## CaAu<sub>2</sub>AgZn<sub>2</sub> (space group P-3m1)
r2SCAN+SOC results
calculated VBM–CBM gap: 0.00 eV

## SrCd<sub>2</sub>Ge<sub>2</sub> (space group I4/mmm), (100)-oriented surface, film thickness 6.7 Å
HSE06 results
density of states N(E) averaged over approximately E<sub>F</sub> ± 0.2 eV: 0.351 states/eV per atom

## MnPtF6 (space group R-3), (10-10) surface, 4.5 Å film
HSE06 results
remark: not the ground state
net magnetization: 0.46 μ_B/atom

## FeRh<sub>2</sub>S<sub>4</sub> (space group I4<sub>1</sub>/amd), neutral carbon at an interstitial site, 28-atom supercell, elemental reference states
r²SCAN results
energy of formation: 2.24 eV